Task: estimate the HSE result for the Sc_Si defect in diamond cubic Si (charge 0, spin 1/2, about Cs symmetry, nucleus: Si with 4 Si at 2.35 to 2.36 Å, 7.19 Å from the atom with the most spin) (remark: sensitive to the k-mesh).
Answer: net spin on the atom (in its Voronoi cell) 0.009 electrons and net p spin on the atom (in its PAW sphere) 0.003 electrons

Task: estimate the rev-vdW-DF2 result for H_Se point defect in suspended monolayer 1T-HfSe2.
Answer: most stable charge with Fermi level in mid gap 1 e